Relaxed structures from a DFT study of the reaction B-O-H* + InMe3 → B-O-InMe2* + CH4 (next cycle's ligand exchange; following O-H* + BCl3 → O-BCl2* + HCl and then O-BCl2* + H2O → O-BCl(OH)* + HCl and then O-BCl(OH)* + H2O → O-B(OH)2* + HCl; the grafted B is bonded to one O of the surface) on α-cristobalite SiO2(101) with 4.9 single silanols per nm²

They can include metastable forms, forms that only their symmetry keeps from distorting, and reference structures, such as a clean host or a free molecule. Many lattices were held, and may come from another functional. Learned potentials proposed many of the starting structures, and made any amorphous part.

A slab (1 B, 3 C, 26 H, 1 In, 66 O and 32 Si atoms), relaxed in r2SCAN+rVV10 with the first 40 atoms held:
129
Lattice="12.8567 0 0 -2.0524 12.6918 0 0 0 27.5" pbc="T T F"
H 7.08 2.814 6
H 3.353 5.987 6
H -0.375 9.16 6
H 8.755 12.333 6
H 1.73 0.184 6.474
H 10.859 3.357 6.474
H 7.132 6.53 6.474
H 3.405 9.703 6.474
O 5.86 1.102 7.332
O 2.133 4.275 7.332
O 11.262 7.448 7.332
O 7.535 10.621 7.332
Si 6.589 2.542 7.355
Si 2.862 5.715 7.355
Si -0.866 8.888 7.355
Si 8.264 12.061 7.355
Si 2.254 0.294 7.843
O 9.266 0.518 7.774
Si 11.383 3.467 7.843
O 5.539 3.691 7.774
Si 7.656 6.64 7.843
O 1.812 6.864 7.774
Si 3.929 9.813 7.843
O 10.942 10.037 7.774
O 0 2.816 7.898
O 9.129 5.989 7.898
O 5.402 9.162 7.898
O 1.675 12.335 7.898
Si 5.232 0.017 8.345
O 2.383 1.84 8.29
Si 1.505 3.19 8.345
O 11.512 5.013 8.29
Si 10.634 6.363 8.345
O 7.785 8.186 8.29
Si 6.907 9.536 8.345
O 4.058 11.358 8.29
O 7.806 2.577 8.414
O 4.078 5.75 8.414
O 0.351 8.923 8.414
O 9.48 12.096 8.414
Si 9.105 1.722 8.845
Si 5.378 4.896 8.84
O 10.412 2.671 8.867
O 6.683 5.847 8.867
Si 1.65 8.065 8.85
O 2.954 9.02 8.869
Si 10.773 11.237 8.85
O -0.771 12.184 8.871
O 1.555 3.789 9.845
O 10.711 6.985 9.83
O 6.935 10.16 9.836
O 5.262 0.616 9.857
O 8.887 1.146 10.332
O 5.158 4.31 10.321
O 1.447 7.49 10.346
O 10.507 10.665 10.337
O 9.369 5.23 11.233
O 1.854 11.54 11.224
Si 4.678 0.274 11.324
O 0.217 2.037 11.272
Si 0.966 3.473 11.314
Si 10.115 6.663 11.291
O 5.599 8.412 11.256
Si 6.349 9.847 11.306
O -0.084 4.633 11.702
O 9.052 7.821 11.653
O 5.318 11.009 11.734
Si 9.455 1.3 11.836
O 3.63 1.416 11.79
Si 5.751 4.458 11.815
Si 11.075 10.764 11.846
O 10.921 0.627 11.932
O 7.221 3.801 11.897
Si 1.993 7.6 11.864
O -0.303 10.108 11.862
O 3.48 6.993 11.986
Si 12.439 1 12.336
O 9.597 2.843 12.297
Si 8.732 4.21 12.314
O 5.872 6.002 12.276
Si 5.007 7.367 12.348
O 2.085 9.152 12.35
Si 1.197 10.501 12.27
O -1.646 12.3 12.342
O 2.153 3.474 12.412
O 11.284 6.673 12.404
O 7.542 9.842 12.395
O 5.826 0.238 12.462
O 8.443 0.528 12.816
Si 3.484 2.657 12.819
O 4.752 3.649 12.782
Si -0.272 5.794 12.821
O 1 6.795 12.837
Si 8.832 8.952 12.787
O 10.118 9.938 12.849
Si 5.165 12.177 12.852
O 1.176 11.207 13.731
O 12.543 1.756 13.778
O 8.802 4.964 13.752
O 5.04 8.027 13.834
H 5.905 8.209 14.222
O 8.507 8.251 14.214
H -0.549 4.195 14.334
O -0.456 5.153 14.29
H 8.821 7.344 14.322
O 3.377 2.175 14.375
H 8.226 4.601 14.447
O 5.153 11.635 14.366
H 3.078 5.469 14.492
H 12.431 1.232 14.575
H 3.539 1.252 14.665
H 2.818 9.485 14.662
H 4.486 11 14.669
H 6.66 3.044 14.842
B 1.999 11.282 14.804
H 6.405 4.818 14.931
O 2.863 10.292 15.194
C 6.372 3.878 15.49
O 1.946 12.455 15.508
C 2.998 5.304 15.571
H 1.947 5.138 15.811
In 4.275 3.646 16.13
H 3.331 6.219 16.069
H 7.047 3.924 16.35
H 2.516 12.509 16.282
H 3.054 1.534 17.435
C 3.906 2.168 17.691
H 4.787 1.541 17.859
H 3.675 2.664 18.637

A slab (1 B, 3 C, 26 H, 1 In, 66 O and 32 Si atoms), relaxed in r2SCAN+rVV10 with the first 40 atoms held:
129
Lattice="12.8567 0 0 -2.0524 12.6918 0 0 0 27.5" pbc="T T F"
H 7.08 2.814 6
H 3.353 5.987 6
H -0.375 9.16 6
H 8.755 12.333 6
H 1.73 0.184 6.474
H 10.859 3.357 6.474
H 7.132 6.53 6.474
H 3.405 9.703 6.474
O 5.86 1.102 7.332
O 2.133 4.275 7.332
O 11.262 7.448 7.332
O 7.535 10.621 7.332
Si 6.589 2.542 7.355
Si 2.862 5.715 7.355
Si -0.866 8.888 7.355
Si 8.264 12.061 7.355
Si 2.254 0.294 7.843
O 9.266 0.518 7.774
Si 11.383 3.467 7.843
O 5.539 3.691 7.774
Si 7.656 6.64 7.843
O 1.812 6.864 7.774
Si 3.929 9.813 7.843
O 10.942 10.037 7.774
O 0 2.816 7.898
O 9.129 5.989 7.898
O 5.402 9.162 7.898
O 1.675 12.335 7.898
Si 5.232 0.017 8.345
O 2.383 1.84 8.29
Si 1.505 3.19 8.345
O 11.512 5.013 8.29
Si 10.634 6.363 8.345
O 7.785 8.186 8.29
Si 6.907 9.536 8.345
O 4.058 11.358 8.29
O 7.806 2.577 8.414
O 4.078 5.75 8.414
O 0.351 8.923 8.414
O 9.48 12.096 8.414
Si 9.11 1.723 8.846
Si 5.375 4.893 8.846
Si 1.65 8.064 8.847
Si 10.772 11.237 8.848
O 10.409 2.681 8.866
O 6.682 5.844 8.867
O 2.953 9.021 8.869
O -0.77 12.181 8.87
O 1.553 3.826 9.825
O 10.697 6.982 9.833
O 6.922 10.163 9.835
O 5.264 0.612 9.857
O 8.947 1.15 10.344
O 5.148 4.308 10.33
O 1.448 7.474 10.336
O 10.495 10.663 10.33
O 0.211 2.052 11.209
O 9.265 5.302 11.249
Si 4.659 0.33 11.33
Si 0.942 3.5 11.279
Si 10.082 6.699 11.293
O 5.582 8.453 11.296
Si 6.338 9.886 11.313
O 1.829 11.594 11.274
O 9.061 7.894 11.649
O 3.639 1.508 11.743
O -0.125 4.653 11.658
O 5.318 11.063 11.729
Si 5.706 4.468 11.837
O -0.308 10.101 11.835
Si 11.085 10.79 11.828
Si 9.478 1.343 11.86
O 7.176 3.802 11.941
Si 1.984 7.607 11.854
O 3.468 6.997 12.002
O 10.948 0.712 12.064
Si 12.501 1.041 12.346
O 9.583 2.901 12.288
Si 8.686 4.242 12.316
O 5.861 6.021 12.264
O 2.088 9.165 12.305
Si 1.183 10.502 12.27
O -1.596 12.334 12.274
O 2.108 3.517 12.39
O 11.247 6.667 12.412
Si 4.993 7.382 12.362
O 7.536 9.899 12.397
O 5.811 0.286 12.471
O 8.432 0.586 12.812
O 4.702 3.698 12.833
Si -0.291 5.8 12.794
O 0.975 6.81 12.823
Si 8.833 9.02 12.787
Si 5.157 12.229 12.849
Si 3.425 2.686 12.855
O 10.118 10.004 12.856
O -0.184 1.743 13.809
O 8.782 4.979 13.772
O 1.12 11.124 13.764
O 5.024 8.004 13.867
H 0.72 1.827 14.144
H 5.887 8.245 14.225
O 8.503 8.317 14.215
O 3.206 2.116 14.331
H -0.637 4.199 14.291
O -0.429 5.139 14.264
H 8.829 7.416 14.332
H 6.733 2.183 14.351
O 5.164 11.699 14.366
H 8.549 4.438 14.533
H 4.432 11.178 14.735
H 3.376 0.522 14.82
H 2.851 9.632 14.818
B 1.96 11.385 14.799
H 6.491 3.806 15.039
C 6.524 2.736 15.266
O 2.876 10.483 15.275
O 1.888 12.616 15.387
In 4.582 2.222 15.998
H 7.285 2.525 16.018
H 7.032 0.03 16.914
H 2.512 3.08 17.49
H 2.734 1.331 17.714
C 3.248 2.292 17.659
H 3.413 12.384 17.692
C 6.489 0.029 17.859
H 6.49 1.03 18.294
H 3.768 2.478 18.598
H 4.925 12.036 18.552

A slab (1 B, 3 C, 26 H, 1 In, 66 O and 32 Si atoms), relaxed in r2SCAN+rVV10 with the first 40 atoms held:
129
Lattice="12.8567 0 0 -2.0524 12.6918 0 0 0 27.5" pbc="T T F"
H 7.08 2.814 6
H 3.353 5.987 6
H -0.375 9.16 6
H 8.755 12.333 6
H 1.73 0.184 6.474
H 10.859 3.357 6.474
H 7.132 6.53 6.474
H 3.405 9.703 6.474
O 5.86 1.102 7.332
O 2.133 4.275 7.332
O 11.262 7.448 7.332
O 7.535 10.621 7.332
Si 6.589 2.542 7.355
Si 2.862 5.715 7.355
Si -0.866 8.888 7.355
Si 8.264 12.061 7.355
Si 2.254 0.294 7.843
O 9.266 0.518 7.774
Si 11.383 3.467 7.843
O 5.539 3.691 7.774
Si 7.656 6.64 7.843
O 1.812 6.864 7.774
Si 3.929 9.813 7.843
O 10.942 10.037 7.774
O 0 2.816 7.898
O 9.129 5.989 7.898
O 5.402 9.162 7.898
O 1.675 12.335 7.898
Si 5.232 0.017 8.345
O 2.383 1.84 8.29
Si 1.505 3.19 8.345
O 11.512 5.013 8.29
Si 10.634 6.363 8.345
O 7.785 8.186 8.29
Si 6.907 9.536 8.345
O 4.058 11.358 8.29
O 7.806 2.577 8.414
O 4.078 5.75 8.414
O 0.351 8.923 8.414
O 9.48 12.096 8.414
Si 9.106 1.721 8.842
Si 1.648 8.066 8.848
O 10.41 2.673 8.865
Si 5.381 4.893 8.853
O 6.681 5.85 8.865
O 2.954 9.018 8.869
Si 10.773 11.237 8.851
O -0.771 12.184 8.869
O 1.541 3.807 9.837
O 10.696 7.009 9.819
O 6.923 10.156 9.837
O 5.27 0.608 9.857
O 8.891 1.135 10.323
O 1.428 7.493 10.343
O 10.511 10.667 10.338
O 5.208 4.317 10.352
O 0.205 2.044 11.241
O 9.292 5.259 11.165
Si 4.671 0.296 11.323
Si 0.939 3.486 11.3
Si 10.047 6.687 11.255
O 5.545 8.45 11.278
Si 6.32 9.874 11.307
O 1.833 11.566 11.252
O 8.998 7.851 11.625
O 3.637 1.47 11.734
O -0.114 4.645 11.696
O 5.31 11.063 11.713
Si 9.467 1.316 11.822
O 10.926 0.637 11.935
Si 5.741 4.488 11.874
Si 1.957 7.609 11.864
O -0.317 10.117 11.893
Si 11.062 10.775 11.853
O 3.438 6.995 11.996
O 7.223 3.878 12.058
O 9.628 2.873 12.223
Si 12.445 1.016 12.336
Si 8.772 4.238 12.318
O 5.829 6.042 12.308
Si 1.182 10.516 12.294
O -1.644 12.312 12.339
O 2.132 3.516 12.393
O 11.207 6.678 12.381
Si 4.955 7.4 12.366
O 2.061 9.159 12.35
O 7.51 9.869 12.399
O 5.809 0.267 12.473
O 8.431 0.585 12.805
Si 3.45 2.676 12.796
O 4.729 3.66 12.822
Si -0.341 5.821 12.786
O 0.945 6.801 12.824
Si 8.798 8.973 12.777
O 10.09 9.949 12.842
Si 5.164 12.221 12.845
O 12.562 1.8 13.748
O 8.978 4.948 13.773
O 4.958 8.071 13.848
O 1.183 11.203 13.765
H 9.861 4.861 14.161
O -0.702 5.209 14.248
O 8.482 8.26 14.2
O 3.192 2.088 14.296
H 8.721 7.328 14.284
H 5.813 8.248 14.258
H 2.607 5.252 14.438
O 5.179 11.666 14.354
H -0.155 1.349 14.585
H 3.616 1.255 14.605
H -0.11 4.543 14.617
H 2.87 9.492 14.657
H 4.527 11.015 14.656
B 2.074 11.309 14.781
O 2.933 10.312 15.167
O 2.108 12.514 15.431
C 2.615 5.261 15.532
H 1.746 5.834 15.866
H 3.518 5.788 15.851
H 2.765 12.598 16.131
H -0.139 2.622 16.291
In 2.617 3.237 16.339
H 0.846 1.13 16.359
H 5.207 2.348 16.631
C 0.75 2.159 16.727
C 4.388 2.459 17.35
H 4.184 1.493 17.819
H 0.582 2.088 17.806
H 4.733 3.141 18.13

A slab (1 B, 3 C, 26 H, 1 In, 66 O and 32 Si atoms), relaxed in r2SCAN+rVV10 with the first 40 atoms held:
129
Lattice="12.8567 0 0 -2.0524 12.6918 0 0 0 27.5" pbc="T T F"
H 7.08 2.814 6
H 3.353 5.987 6
H -0.375 9.16 6
H 8.755 12.333 6
H 1.73 0.184 6.474
H 10.859 3.357 6.474
H 7.132 6.53 6.474
H 3.405 9.703 6.474
O 5.86 1.102 7.332
O 2.133 4.275 7.332
O 11.262 7.448 7.332
O 7.535 10.621 7.332
Si 6.589 2.542 7.355
Si 2.862 5.715 7.355
Si -0.866 8.888 7.355
Si 8.264 12.061 7.355
Si 2.254 0.294 7.843
O 9.266 0.518 7.774
Si 11.383 3.467 7.843
O 5.539 3.691 7.774
Si 7.656 6.64 7.843
O 1.812 6.864 7.774
Si 3.929 9.813 7.843
O 10.942 10.037 7.774
O 0 2.816 7.898
O 9.129 5.989 7.898
O 5.402 9.162 7.898
O 1.675 12.335 7.898
Si 5.232 0.017 8.345
O 2.383 1.84 8.29
Si 1.505 3.19 8.345
O 11.512 5.013 8.29
Si 10.634 6.363 8.345
O 7.785 8.186 8.29
Si 6.907 9.536 8.345
O 4.058 11.358 8.29
O 7.806 2.577 8.414
O 4.078 5.75 8.414
O 0.351 8.923 8.414
O 9.48 12.096 8.414
Si 9.106 1.721 8.842
Si 1.649 8.066 8.848
O 10.411 2.673 8.865
Si 5.38 4.893 8.853
O 6.681 5.85 8.865
O 2.954 9.019 8.869
Si 10.773 11.237 8.851
O -0.771 12.184 8.869
O 1.54 3.807 9.838
O 10.696 7.009 9.819
O 6.922 10.156 9.837
O 5.272 0.608 9.856
O 8.892 1.135 10.323
O 1.431 7.494 10.343
O 10.511 10.666 10.338
O 5.205 4.318 10.352
O 0.201 2.047 11.242
O 9.289 5.259 11.164
O 1.832 11.567 11.25
Si 4.672 0.296 11.321
Si 0.938 3.488 11.301
Si 10.046 6.687 11.254
O 5.546 8.449 11.28
Si 6.321 9.874 11.307
O 8.998 7.852 11.624
O 3.639 1.47 11.73
O -0.109 4.651 11.698
O 5.309 11.061 11.714
Si 9.467 1.316 11.822
O 10.925 0.637 11.938
Si 5.741 4.487 11.874
Si 1.959 7.612 11.865
O -0.316 10.118 11.895
Si 11.063 10.776 11.852
O 3.438 6.995 12.002
O 7.222 3.875 12.053
O 9.628 2.873 12.223
Si 12.445 1.017 12.337
Si 8.77 4.237 12.316
O 5.83 6.041 12.309
O 2.064 9.162 12.349
Si 1.184 10.518 12.294
O -1.642 12.313 12.336
O 2.134 3.512 12.392
O 11.204 6.676 12.382
Si 4.957 7.399 12.369
O 7.51 9.871 12.399
O 5.808 0.266 12.473
O 8.431 0.583 12.805
Si 3.453 2.674 12.795
O 4.73 3.66 12.823
Si -0.341 5.826 12.788
O 0.943 6.809 12.825
Si 8.798 8.974 12.777
O 10.09 9.951 12.841
Si 5.163 12.22 12.845
O -0.292 1.799 13.748
O 8.973 4.949 13.77
O 1.187 11.206 13.764
O 4.961 8.069 13.852
H 9.851 4.854 14.165
O 8.483 8.261 14.2
O 3.201 2.081 14.294
O -0.699 5.216 14.251
H 8.719 7.329 14.285
H 5.818 8.251 14.258
H 2.5 5.205 14.398
O 5.175 11.664 14.353
H 3.622 1.246 14.598
H -0.174 1.349 14.59
H -0.081 4.589 14.644
H 2.867 9.488 14.656
H 4.524 11.011 14.653
B 2.074 11.304 14.785
O 2.929 10.305 15.17
O 2.108 12.508 15.439
C 2.598 5.228 15.487
H 3.537 5.736 15.721
H 1.777 5.833 15.883
H 2.767 12.589 16.136
H 0.889 1.091 16.29
H -0.125 2.566 16.317
In 2.621 3.218 16.331
H 5.222 2.377 16.631
C 0.779 2.097 16.715
C 4.406 2.49 17.352
H 4.221 1.53 17.841
H 0.633 1.967 17.79
H 4.745 3.193 18.116

A slab (1 B, 3 C, 26 H, 1 In, 66 O and 32 Si atoms), relaxed in r2SCAN+rVV10 with the first 40 atoms held:
129
Lattice="12.8567 0 0 -2.0524 12.6918 0 0 0 27.5" pbc="T T F"
H 7.08 2.814 6
H 3.353 5.987 6
H -0.375 9.16 6
H 8.755 12.333 6
H 1.73 0.184 6.474
H 10.859 3.357 6.474
H 7.132 6.53 6.474
H 3.405 9.703 6.474
O 5.86 1.102 7.332
O 2.133 4.275 7.332
O 11.262 7.448 7.332
O 7.535 10.621 7.332
Si 6.589 2.542 7.355
Si 2.862 5.715 7.355
Si -0.866 8.888 7.355
Si 8.264 12.061 7.355
Si 2.254 0.294 7.843
O 9.266 0.518 7.774
Si 11.383 3.467 7.843
O 5.539 3.691 7.774
Si 7.656 6.64 7.843
O 1.812 6.864 7.774
Si 3.929 9.813 7.843
O 10.942 10.037 7.774
O 0 2.816 7.898
O 9.129 5.989 7.898
O 5.402 9.162 7.898
O 1.675 12.335 7.898
Si 5.232 0.017 8.345
O 2.383 1.84 8.29
Si 1.505 3.19 8.345
O 11.512 5.013 8.29
Si 10.634 6.363 8.345
O 7.785 8.186 8.29
Si 6.907 9.536 8.345
O 4.058 11.358 8.29
O 7.806 2.577 8.414
O 4.078 5.75 8.414
O 0.351 8.923 8.414
O 9.48 12.096 8.414
Si 9.108 1.721 8.845
Si 5.383 4.895 8.85
Si 1.646 8.065 8.85
Si 10.772 11.235 8.848
O 10.411 2.675 8.864
O 6.681 5.853 8.865
O 2.954 9.016 8.87
O -0.772 12.183 8.869
O 10.684 7.038 9.8
O 6.929 10.161 9.835
O 5.271 0.612 9.856
O 1.528 3.794 9.85
O 8.918 1.14 10.333
O 5.223 4.319 10.348
O 1.413 7.486 10.344
O 10.502 10.642 10.323
O 9.328 5.264 11.16
Si 10.053 6.708 11.238
O 1.845 11.543 11.219
Si 4.673 0.276 11.318
O 0.219 2.038 11.294
Si 0.946 3.482 11.327
O 5.555 8.457 11.27
Si 6.334 9.879 11.308
O 8.986 7.849 11.622
O 5.324 11.067 11.716
Si 9.476 1.329 11.84
O 3.629 1.435 11.753
O -0.095 4.641 11.753
Si 11.073 10.752 11.829
Si 5.763 4.495 11.866
Si 1.962 7.595 11.858
O -0.307 10.085 11.852
O 10.931 0.651 11.997
O 3.447 6.984 11.958
O 7.248 3.901 12.062
O 9.64 2.886 12.235
Si 8.798 4.259 12.324
O 5.836 6.049 12.303
O 11.247 6.736 12.32
Si 4.957 7.402 12.345
O 2.073 9.145 12.343
Si 1.186 10.497 12.259
O -1.613 12.293 12.282
Si 12.462 0.986 12.372
O 2.149 3.489 12.418
O 7.521 9.875 12.401
O 5.803 0.248 12.475
O 8.419 0.605 12.807
Si 3.483 2.659 12.799
O 4.755 3.645 12.795
Si -0.349 5.853 12.802
Si 8.806 8.972 12.779
O 10.106 9.938 12.832
Si 5.169 12.223 12.849
O 0.979 6.785 12.853
O 1.174 11.2 13.722
O 9.006 4.984 13.769
O 4.92 8.078 13.826
O 12.532 1.61 13.867
H 9.903 4.938 14.14
O 8.502 8.257 14.202
H 0.526 1.644 14.315
O 3.284 2.113 14.333
O -0.825 5.326 14.257
H 8.717 7.318 14.273
H 5.753 8.161 14.306
O 5.184 11.67 14.358
H 3.622 1.232 14.617
H 2.895 9.493 14.557
H 4.531 11.018 14.653
H -0.197 4.869 14.842
B 2.053 11.28 14.75
H 1.353 3.975 14.933
H 4.728 5.615 14.96
O 2.927 10.287 15.11
H 5.972 4.398 15.321
O 2.053 12.462 15.44
C 5.104 4.929 15.72
C 1.477 4.172 16.004
H 1.354 5.24 16.197
H 2.661 12.518 16.185
In 3.548 3.549 16.346
H 0.74 3.602 16.572
H 5.432 5.518 16.581
H 3.298 1.104 17.64
H 5.029 1.553 17.551
C 4.013 1.925 17.719
H 3.978 2.299 18.746

A slab (1 B, 3 C, 26 H, 1 In, 66 O and 32 Si atoms), relaxed in r2SCAN+rVV10 with the first 40 atoms held:
129
Lattice="12.8567 0 0 -2.0524 12.6918 0 0 0 27.5" pbc="T T F"
H 7.08 2.814 6
H 3.353 5.987 6
H -0.375 9.16 6
H 8.755 12.333 6
H 1.73 0.184 6.474
H 10.859 3.357 6.474
H 7.132 6.53 6.474
H 3.405 9.703 6.474
O 5.86 1.102 7.332
O 2.133 4.275 7.332
O 11.262 7.448 7.332
O 7.535 10.621 7.332
Si 6.589 2.542 7.355
Si 2.862 5.715 7.355
Si -0.866 8.888 7.355
Si 8.264 12.061 7.355
Si 2.254 0.294 7.843
O 9.266 0.518 7.774
Si 11.383 3.467 7.843
O 5.539 3.691 7.774
Si 7.656 6.64 7.843
O 1.812 6.864 7.774
Si 3.929 9.813 7.843
O 10.942 10.037 7.774
O 0 2.816 7.898
O 9.129 5.989 7.898
O 5.402 9.162 7.898
O 1.675 12.335 7.898
Si 5.232 0.017 8.345
O 2.383 1.84 8.29
Si 1.505 3.19 8.345
O 11.512 5.013 8.29
Si 10.634 6.363 8.345
O 7.785 8.186 8.29
Si 6.907 9.536 8.345
O 4.058 11.358 8.29
O 7.806 2.577 8.414
O 4.078 5.75 8.414
O 0.351 8.923 8.414
O 9.48 12.096 8.414
Si 9.105 1.722 8.841
Si 5.382 4.895 8.85
Si 1.644 8.065 8.847
Si 10.774 11.236 8.846
O 10.412 2.671 8.866
O 6.681 5.853 8.867
O 2.955 9.013 8.872
O -0.772 12.186 8.871
O 1.55 3.798 9.845
O 10.701 7.037 9.804
O 5.279 0.622 9.852
O 6.925 10.129 9.851
O 8.891 1.137 10.324
O 5.219 4.314 10.347
O 1.385 7.483 10.334
O 10.521 10.643 10.324
O 9.398 5.237 11.16
O 1.94 11.512 11.231
Si 4.725 0.267 11.327
O 0.275 2.031 11.296
Si 1 3.475 11.33
Si 10.105 6.688 11.255
O 5.588 8.448 11.364
Si 6.391 9.855 11.353
O 9.027 7.808 11.67
Si 9.51 1.308 11.806
O 3.652 1.39 11.787
O -0.058 4.613 11.761
O 3.47 6.925 11.83
Si 1.992 7.563 11.827
O -0.247 10.1 11.81
Si -1.732 10.745 11.817
O 5.388 11.044 11.778
O 10.964 0.608 11.873
Si 5.791 4.461 11.856
O 7.289 3.883 11.997
O 9.689 2.859 12.218
Si 12.475 0.968 12.322
Si 8.835 4.227 12.3
O 5.835 6.002 12.343
O 11.307 6.712 12.332
O 2.115 9.106 12.334
Si 1.246 10.472 12.254
O -1.592 12.281 12.298
O 2.219 3.502 12.398
Si 4.944 7.352 12.357
O 7.609 9.853 12.408
O 5.882 0.271 12.454
O 8.499 0.589 12.824
Si 3.52 2.635 12.809
O 4.825 3.579 12.8
Si -0.291 5.824 12.809
Si 8.889 8.952 12.813
O 10.187 9.922 12.832
O 1.039 6.75 12.85
Si 5.227 12.23 12.873
O 1.219 11.164 13.722
O 12.546 1.674 13.784
O 8.989 4.933 13.761
O 4.863 8.013 13.842
H 9.882 4.949 14.137
O 3.299 2.124 14.347
O -0.737 5.284 14.271
H 8.568 7.337 14.306
O 8.732 8.286 14.275
O 5.21 11.734 14.402
H 3.328 5.619 14.477
H 2.977 9.491 14.508
H 3.626 1.245 14.644
H 12.338 1.152 14.562
H 4.703 7.368 14.551
H -0.209 4.63 14.747
H 4.624 11.014 14.68
B 2.11 11.259 14.74
O 2.993 10.269 15.086
H 4.961 5.325 15.156
C 3.896 5.41 15.389
O 2.11 12.442 15.433
H 0.62 3.086 15.476
H 3.733 6.222 16.106
H 2.789 12.518 16.114
In 3.16 3.548 16.29
C 0.99 3.431 16.448
H 0.553 4.403 16.695
H 5.398 2.06 16.845
H 0.654 2.712 17.198
C 4.516 2.303 17.447
H 4.025 1.381 17.77
H 4.864 2.829 18.338

A slab (1 B, 2 C, 22 H, 1 In, 66 O and 32 Si atoms), relaxed in r2SCAN+rVV10 with the first 40 atoms held:
124
Lattice="12.8567 0 0 -2.0524 12.6918 0 0 0 27.5" pbc="T T F"
H 7.08 2.814 6
H 3.353 5.987 6
H -0.375 9.16 6
H 8.755 12.333 6
H 1.73 0.184 6.474
H 10.859 3.357 6.474
H 7.132 6.53 6.474
H 3.405 9.703 6.474
O 5.86 1.102 7.332
O 2.133 4.275 7.332
O 11.262 7.448 7.332
O 7.535 10.621 7.332
Si 6.589 2.542 7.355
Si 2.862 5.715 7.355
Si -0.866 8.888 7.355
Si 8.264 12.061 7.355
Si 2.254 0.294 7.843
O 9.266 0.518 7.774
Si 11.383 3.467 7.843
O 5.539 3.691 7.774
Si 7.656 6.64 7.843
O 1.812 6.864 7.774
Si 3.929 9.813 7.843
O 10.942 10.037 7.774
O 0 2.816 7.898
O 9.129 5.989 7.898
O 5.402 9.162 7.898
O 1.675 12.335 7.898
Si 5.232 0.017 8.345
O 2.383 1.84 8.29
Si 1.505 3.19 8.345
O 11.512 5.013 8.29
Si 10.634 6.363 8.345
O 7.785 8.186 8.29
Si 6.907 9.536 8.345
O 4.058 11.358 8.29
O 7.806 2.577 8.414
O 4.078 5.75 8.414
O 0.351 8.923 8.414
O 9.48 12.096 8.414
Si 9.111 1.723 8.846
Si 10.772 11.236 8.849
O 10.41 2.68 8.864
Si 5.377 4.892 8.856
O 6.679 5.849 8.865
Si 1.648 8.066 8.853
O 2.956 9.017 8.869
O -0.771 12.182 8.869
O 5.26 0.613 9.848
O 1.557 3.834 9.82
O 10.691 7.015 9.816
O 6.906 10.161 9.839
O 8.959 1.15 10.348
O 10.489 10.658 10.329
O 5.19 4.313 10.353
O 1.427 7.505 10.354
O 0.213 2.066 11.206
O 9.228 5.314 11.168
Si 10.025 6.721 11.249
Si 4.642 0.337 11.314
Si 0.934 3.517 11.269
O 5.525 8.471 11.295
Si 6.311 9.887 11.313
O 1.837 11.591 11.297
O -0.141 4.671 11.624
O 9.001 7.909 11.61
O 3.615 1.522 11.684
O 5.307 11.082 11.739
Si 11.06 10.793 11.835
Si 9.495 1.385 11.858
Si 5.688 4.486 11.887
Si 1.925 7.633 11.887
O -0.329 10.124 11.866
O 3.411 7.033 12.043
O 10.956 0.757 12.1
O 7.18 3.893 12.081
O 9.598 2.948 12.245
Si 8.718 4.299 12.329
O 5.789 6.047 12.301
Si 1.148 10.55 12.334
O -1.619 12.338 12.266
O 5.827 0.354 12.424
Si 12.518 1.061 12.361
O 2.097 3.556 12.385
O 11.184 6.694 12.377
Si 4.938 7.415 12.383
O 2.019 9.179 12.38
O 7.5 9.903 12.405
O 8.443 0.628 12.816
Si 3.391 2.673 12.816
O 4.677 3.665 12.838
Si -0.37 5.811 12.752
O 0.911 6.797 12.831
Si 8.797 9.015 12.776
O 10.079 10.001 12.847
Si 5.157 12.293 12.798
O -0.096 1.759 13.813
O 8.928 5.023 13.778
O 1.096 11.224 13.799
O 4.992 8.077 13.868
H 9.827 4.962 14.137
H 0.814 1.719 14.152
O 3.024 2.033 14.246
H 6.816 2.375 14.234
O -0.738 5.109 14.175
O 8.475 8.284 14.19
H -0.381 4.225 14.33
H 8.709 7.35 14.262
H 5.863 8.206 14.266
O 5.096 11.764 14.35
H 2.805 9.59 14.521
H 4.452 11.029 14.545
H 3.528 1.251 14.618
B 2.108 11.468 14.713
O 2.994 10.41 14.996
C 6.633 2.439 15.307
O 2.308 12.66 15.258
H 5.744 3.053 15.463
H 7.488 2.916 15.786
In 6.281 0.484 16.091
H 4.148 10.886 17.51
C 4.631 11.842 17.712
H 5.707 11.692 17.811
H 4.247 12.248 18.649
